Computed values

DLPNO-CCSD(T)/CBS//B3LYP-D4 plus ωB97M-V/SMD solvation run on aqueous Si–Si hydrolysis of the silicon model cluster SiH(SiH3)2–SiH3, no further explicit waters, etchant at 1 mol/L, direct path with no adduct (remark: this method missed its lab check) finished: Gibbs free energy of the reactant complex relative to the separated reactants at 25 °C = 9.5 kJ mol⁻¹, ΔG(TS) relative to separated reactants (Si–O formation, Si–Si scission, H transfer, 25 °C) = 194.2 kJ mol⁻¹, G(product complex) − G(separated reactants) at 25 °C = -26.1 kJ mol⁻¹
r2SCAN with semicore states run on amorphous ternary oxide containing indium and gallium in a mole ratio of 2 to 1, In atom (bonded to 6 O at 2.10 to 2.38 Å), defect-free, quenched sample 4 (remark: such values missed their lab check, which had only other elements; a learned potential made the glass) finished: C_Q(¹¹⁵In) = -170 MHz
HSE06 run on monoclinic HfO2, defect pair of a vacancy on the oxygen sublattice and substitutional silicon on the hafnium site, on the O site with 3 Hf neighbours at a mean 2.08 Å, net spin 1 μB at charge +1 and 0 μB at charge 0, in a metastable form at charge 0 (remark: one charge is never the lowest (negative U); such values missed their lab check) finished: ΔE_rel at q = +1, initial geometry q = 0 = 1.76 eV, Huang–Rhys factor in charge state +1, starting from the geometry of charge state 0 = 51, effective phonon energy ħΩ in charge state +1, along the +1/0 configuration coordinate = 31 meV, ΔE_rel at q = 0, initial geometry q = +1 = 1.14 eV, Huang–Rhys factor in charge state 0, starting from the geometry of charge state +1 = 34, effective phonon energy ħΩ in charge state 0, along the +1/0 configuration coordinate = 28 meV
r2SCAN+rVV10//rev-vdW-DF2 run on the reaction Mo(PhMe)2* → Mo(cyclo[C(CH2)CHCHCHCHCH])(PhMe)* + H* on Mo(110) precovered with 9.1 CO per nm², 1.75 nm² cell (remark: the same calculation in rev-vdW-DF2 missed its lab check on clean surfaces' barriers; any barrier to entering the layer is left out) finished: TS energy vs. gas-phase reactant = -2.08 eV
HSE06 on r2SCAN geometries run on amorphous ternary oxide containing gallium and zinc in a mole ratio of 2 to 1, metal atom (of those within 4 Å) whose 1s level changes most at an O vacancy (charge +2) (remark: such values missed their lab check; a learned potential made the glass; some sites include a lasting rearrangement of the glass) finished: average magnitude of C_Q(⁷¹Ga) over 22 such Ga sites = 28.0 MHz, absolute ⁷¹Ga C_Q (lowest of 22 sites where that metal is Ga) = 13.9 MHz, upper end of the range of unsigned ⁷¹Ga quadrupole couplings C_Q at 22 such gallium sites = 59.5 MHz, 1σ scatter in the magnitude of C_Q(⁷¹Ga) over 22 sites occupied by Ga = 11.1 MHz
PBE0-D3(BJ)//ωB97X-D3(BJ) run on homogeneous gas-phase protolytic reaction between Ru(OH)2F3 and H2O producing Ru(OH)3F2 and HF (remark: the same calculation in ωB97M-V missed its lab check on activation energies) finished: enthalpy of the doublet transition state relative to the separated reactants at 298 K = 0.5 kJ mol⁻¹
r2SCAN + Kubo-Greenwood on PBEsol geometries run on Zr2Si (space group I4/mcm), vacancies created by randomly removing Zr atoms, 6.2 per 100 lattice sites, or 9% of the Zr sites, begun with parallel moments, atoms at rest, averaged over directions, two spin channels in parallel (remark: spin mixing could raise it; from only one cell; not fully relaxed; this functional tends to overestimate metals' moments; relaxed without spin) finished: residual electrical resistivity = 153 micro-ohm cm, residual resistivity per unit defect concentration = 25 μΩ cm per % of sites
binary-encounter-Bethe (BEB) theory on Hartree-Fock orbitals with an ωB97M-V threshold run on gaseous IrO2, name: iridium dioxide (remark: not checked against measurements; its ionization threshold is unsure) finished: total electron-impact ionization cross section at 15 eV = 0.573 Å², total electron-impact ionization cross section at 20 eV = 1.95 Å²